{"formula": "reaction MoCp(CO)2(NO)* → Mo(cyclo[CCHCHCHCH])(CO)2(NO)* + H* on Mo(110) precovered with 4.6 H per nm²", "case": "in-plane cell area 1.75 nm²", "xc": "harmonic transition-state theory on rev-vdW-DF2", "remark": "this method missed its lab check on clean surfaces' barriers; the barrier may be too high, as the path starts above the reactants' lowest state; may be too fast, as any rise to the separated fragments isn't counted", "log10 of the forward rate constant in s⁻¹ (200 °C)": -1.1, "log10 of the forward rate constant in s⁻¹ (300 °C)": 1.5, "log10 of the forward rate constant in s⁻¹ (400 °C)": 3.4, "log10 of the reaction probability per collision from the gas (300 °C, if the layer doesn't block it)": 0.0}
{"formula": "reaction Ru(Me-amd)2* + H* → Ru(Me-amd)* + HMe-amd* on Ru(10-15)", "case": "HMe-amd: N,N'-dimethylacetamidine, Me-amd: N,N'-dimethylacetamidinate", "xc": "harmonic transition-state theory on rev-vdW-DF2", "remark": "this method missed its lab check on barriers; the barrier may be far too high, as the path may not begin at the reactant's lowest pose", "log10 of the forward rate constant in s⁻¹ (200 °C, per site at unit coverages)": -2.1, "log10 of the forward rate constant in s⁻¹ (300 °C, per site at unit coverages)": 0.7, "log10 of the forward rate constant in s⁻¹ (400 °C, per site at unit coverages)": 2.6}
{"formula": "the reaction cyclo[C(CHC)CHCHCHCH]* → CHCHCHCHCCHC* on Rh(111)", "xc": "harmonic transition-state theory on RPBE//rev-vdW-DF2", "log10 of the forward rate constant in s⁻¹ (200 °C)": 0.7, "log10 of the forward rate constant in s⁻¹ (300 °C)": 2.9, "log10 of the forward rate constant in s⁻¹ (400 °C)": 4.4, "log10 of the backward rate constant in s⁻¹ (300 °C)": 5.7}